| compound | symmetry | theory | elastic stiffness constant C13 [GPa] | elastic stiffness constant C33 [GPa] | elastic stiffness constant C44 [GPa] | ν (Hill average) | isotropic aggregate V_P [km s⁻¹] | transverse wave speed c_T in a polycrystalline solid [km s⁻¹] |
|---|---|---|---|---|---|---|---|---|
| TiTaMn | I4mm | PBEsol | 128.5 | 303.9 | 67.34 | 0.326 | 5.232 | 2.659 |